formula  case  theory  remark  result
CH2CH2OH/W(110)  -  rev-vdW-DF2  -  O-H bond length within the adsorbate 0.98 Å
adsorbed Ta(CH3OH)(NH) on ε-TaN(10-11) (N termination)  -  rev-vdW-DF2  -  O-H bond length within the adsorbate 1.00 Å; Ta-N bond length within the adsorbate 2.01 Å; N-H bond length within the adsorbate 1.03 Å
CH3CHOH adsorbed on the Mo(110) surface precovered with 5.3 × 10^14 Br atoms/cm²  lateral cell area: 1.12 nm²  rev-vdW-DF2  the layer rearranges into a higher form than its reference, and a lower one may exist  O-H bond length within the adsorbate 0.98 Å
CH3CHOH/Co(0001)  -  rev-vdW-DF2  -  O-H bond length within the adsorbate 0.98 Å